Calculated properties

| crystal | symmetry | system | theory | remark | result |
|---|---|---|---|---|---|
| Pb5S2Se3 | C2/m | Al substituting for Pb (next to 3 S and 3 Se), 1 in 15 | DFT (PBEsol) | doubtful: it includes the strain energy of another functional's geometry | substitution energy 0.20 eV |
| Ga$_{6}$AsP$_{2}$Sb$_{3}$ | P31m, No. 157 | - | DFT (PBE) | - | unit-cell edge length a 7.207 Å; unit-cell edge length c 6.875 Å; mass per unit volume 4.944 g/cc; average distance from each atom to its closest neighbor 2.486 Å; shortest nearest-neighbor distance 2.397 Å |